{"formula": "Ti₂CrIr₂NiIn₂", "sg": "P-4m2", "xc": "DFT-LDA", "density of states within about 0.2 eV of the Fermi level [states/eV per atom]": 0.598, "spin polarisation near the Fermi level [%]": -33.05, "shear modulus (Hill average) [GPa]": 61.81, "Young's modulus (Hill average) [GPa]": 168.8, "elastic constant C11 [GPa]": 319.3, "elastic constant C12 [GPa]": 115.9}
{"formula": "CrNiCo₄Al₂", "sg": "R-3m", "xc": "r2SCAN+rVV10", "density of states within about 0.2 eV of the Fermi level [states/eV per atom]": 0.611, "spin polarisation near the Fermi level [%]": 26.72, "largest spin moment on one atom [μB]": 1.594}